Calculated properties

amorphous HfO2 with 6.7 OH per nm², then modified (added HF: 1.7 per nm²), recoil ejection of HfF(OH) from the surface, kick along the outward normal to the group HfF(OH) as a whole, which has 4 Hf-O bonds to the surface and whose Hf lies 2.06 Å below the highest atom, 1.19 nm² cell at 0 K | DFT (r2SCAN) (remark: a learned potential made the glass; on a coarse k-mesh that may miss the band edges) | calculated electronic band gap of the surface slab before the recoil impulse 4.45 eV